Computed values

With r²SCAN molecular dynamics, we obtain for the recoil ejection of Cu from the surface of H/Cu(111) at a coverage of 9.1 atoms/nm² (kick along the outward normal to the Cu atom, which has 9 Cu-Cu and 2 Cu-H bonds to the surface and lies 0.93 Å below the highest atom, 0.66 nm² cell at 0 K, one trajectory after a recoil of 5.27 eV) an atomic-sphere-projected spin magnetic moment of the copper at 13.99 fs into the trajectory of 0.00 μB, an atomic-sphere-projected spin magnetic moment of the copper at 27.19 fs into the trajectory of 0.00 μB, an atomic-sphere-projected spin magnetic moment of the copper at 40.39 fs into the trajectory of 0.00 μB, an atomic-sphere-projected spin magnetic moment of the copper at 55.79 fs into the trajectory of 0.00 μB, an atomic-sphere-projected spin magnetic moment of the copper at 73.39 fs into the trajectory of 0.00 μB and an atomic-sphere-projected spin magnetic moment of the copper at 97.59 fs into the trajectory of 0.00 μB.